When Hf$_2$Zr$_3$SSe$_9$ [Cm, no. 8] is calculated with rev-vdW-DF2, the alloy formation enthalpy from the Cm parent compounds Hf$_5$SSe$_9$ and Zr$_5$SSe$_9$ is -0.074 meV atom⁻¹.